Simulation summary

According to r²SCAN, Sc2MnNi3 (P63/mmc) has an elastic constant (C11) of 234 GPa, an elastic constant (C12) of 69.0 GPa, an elastic constant (C13) of 78.7 GPa, an elastic constant (C33) of 245 GPa and an elastic constant (C44) of 45.1 GPa.